[r²SCAN+rVV10] NiTe2(0001) (P-3m1)/HfZrO4(101) (P-1) [baddeleyite (-101)] interface: shortest distance across the interface = 2.23 angstrom, dipole potential step across the interface = -0.07 eV
[r²SCAN with hybrid band edges] a-Sr0.6Ca0.4O/GaN interface (remark: a learned potential made the glass; this method failed a lab check: barrier for electrons): electron tunneling barrier = 1.085 eV
[r²SCAN+rVV10] TiO2(101) (P4_2/mnm)/Ru(0001) (P6_3/mmc) interface (remark: carriers leaked into the film; an idealized interface; this method failed its lab check): inverse interfacial capacitance density at fixed ionic positions = -2.3 m²/F, additional equivalent oxide thickness (EOT) with clamped ions = -0.8 angstrom
[r²SCAN] Pt2Si deposited on Si(001), with C segregated at the interface: specific interface energy γi = 0.83 J/m2
[r²SCAN with HSE06's opening] a-SiO2/largely crystalline HfO2 stack with a dipole layer of 75% Rb/25% U oxide (remark: a learned potential made the glass): computed band gap Eg of the slab = 2.943 eV
[a dielectric-dependent hybrid with spin–orbit coupling] β-(Al0.375Ga0.625)2O3/β-(Al0.125Ga0.875)2O3 heterostructure, coherently strained to (010)-oriented β-Ga2O3: barrier height for electrons going from β-(Al0.375Ga0.625)2O3 to β-(Al0.125Ga0.875)2O3 = -0.523 eV, computed Eg(β-(Al0.375Ga0.625)2O3) = 5.781 eV, computed Eg(β-(Al0.125Ga0.875)2O3) = 5.240 eV
[r²SCAN+rVV10] I-42d AgInSe2(103) on I-42d CuGaTe2(103), fit 2 (remark: not checked against measurements): barrier height for holes going from AgInSe2 to CuGaTe2 = -0.73 eV, barrier height for electrons going from CuGaTe2 to AgInSe2 = -1.00 eV
[r²SCAN+rVV10] NiAl(110)/PtCoO2(01−12) (delafossite structure) interface: vertical distance across the interface = 1.74 angstrom
[HSE06 with spin–orbit coupling] In0.625Al0.375As0.6875Sb0.3125/In0.875Ga0.125As0.875Sb0.125 heterostructure, coherently strained to (001)-oriented AlSb: barrier height for electrons going from In0.625Al0.375As0.6875Sb0.3125 to In0.875Ga0.125As0.875Sb0.125 = -0.563 eV, barrier height for holes going from In0.625Al0.375As0.6875Sb0.3125 to In0.875Ga0.125As0.875Sb0.125 = -0.017 eV, computed Eg(In0.625Al0.375As0.6875Sb0.3125) = 0.647 eV, computed Eg(In0.875Ga0.125As0.875Sb0.125) = 0.066 eV
[r²SCAN] NbIr3 on ZnO(0001): specific interface energy γi = 0.21 J/m2
[r²SCAN+rVV10] Si2N2O(100) (Cmc2_1)/ZnTe(110) (F-43m) interface: interfacial work of separation = 0.90 J/m2, shortest distance across the interface = 1.84 angstrom, dipole potential step across the interface = 0.75 eV
[r²SCAN] Fe3Cd in contact with a-ZrO2 (remark: a learned potential made the glass; this method failed a lab check: effective work function on HfO₂): EWF = 3.922 eV
[a dielectric-dependent hybrid with spin–orbit coupling] PbZrO3/SrSnO3 heterostructure, coherently strained to (001)-oriented PrScO3: barrier height for holes going from PbZrO3 to SrSnO3 = 1.472 eV, computed Eg(PbZrO3) = 3.365 eV, computed Eg(SrSnO3) = 4.331 eV
[r²SCAN+rVV10 with dielectric-dependent hybrid r²SCAN band edges] F-43m ZnTe(100) on F-43m InP(100), fit 2: barrier height for holes going from ZnTe to InP = 0.53 eV
[r²SCAN+rVV10] Nb4O5(201) (P4_2/nmc)/Al5C3N(0001) (P6_3/mmc) interface: shortest distance across the interface = 1.79 angstrom, dipole potential step across the interface = 0.50 eV
[r²SCAN+rVV10 with HSE06 band edges] Pnma CuSbS2(001) on R-3m Ge4As2Te7(0001): barrier height for holes going from CuSbS2 to Ge4As2Te7 = -0.72 eV, barrier height for electrons going from Ge4As2Te7 to CuSbS2 = 0.76 eV
[r²SCAN with hybrid band edges] a-B0.6Hf0.4O1.7/monolayer MoTe2 interface (remark: a learned potential made the glass; this method failed its lab check): electron tunneling barrier = 2.137 eV, hole tunneling barrier = 4.378 eV
[r²SCAN+rVV10 with HSE06 band edges] MgTa2O6(101) (P4_2/mnm) covered by LaPb3(100) (Pm-3m) (remark: this method failed a lab check: a barrier's change between two metals on one substrate): φBn = 0.45 eV, φBp = 3.99 eV
[r²SCAN+rVV10] Ba2NF(0001) (R-3m)/ZrSiO4(100) (I4_1/amd) interface: interfacial work of separation = 1.14 J/m2, shortest distance across the interface = 2.03 angstrom, dipole potential step across the interface = -0.95 eV
[r²SCAN+rVV10 with HSE06 band edges] ZnTe(110) (F-43m)/CdS(110) (F-43m) junction (remark: this method missed its lab check): barrier height for electrons going from CdS to ZnTe = 1.21 eV
[r²SCAN+rVV10] NiO(100) (Fm-3m)/PbSe(100) (Fm-3m) interface: interfacial work of separation = 0.90 J/m2, shortest distance across the interface = 2.74 angstrom, dipole potential step across the interface = 0.58 eV
[r²SCAN+rVV10] ZnTe(110) (F-43m)/Na2Te(110) (Fm-3m) interface: interfacial work of separation = 0.33 J/m2, shortest distance across the interface = 2.71 angstrom, dipole potential step across the interface = 1.14 eV
[r²SCAN] Al deposited on c-BN(110): specific interface energy γi = 2.62 J/m2
[HSE06 with spin–orbit coupling] Al0.9375Ga0.0625As/MgSe on GaAs0.6875Sb0.3125(110): barrier height for holes going from Al0.9375Ga0.0625As to MgSe = 1.590 eV, computed Eg(Al0.9375Ga0.0625As) = 1.885 eV, computed Eg(MgSe) = 3.512 eV